InGa3Al4N2P6 (space group Cm, No. 8) by HSE06 (remark: doubtful: it includes the strain energy of another functional's geometry) -> alloy formation enthalpy from the P3m1 parent compounds In2Al2NP3 and Ga2Al2NP3 46.30 meV/atom
InGaAl2NP3 (space group Cm, No. 8) by PBEsol -> alloy formation enthalpy from the P3m1 parent compounds In2Al2NP3 and Ga2Al2NP3 -2.243 meV/atom
In3GaAl4N2P6 (space group Cm) by PBEsol -> alloy formation enthalpy from the P3m1 parent compounds In2Al2NP3 and Ga2Al2NP3 34.48 meV/atom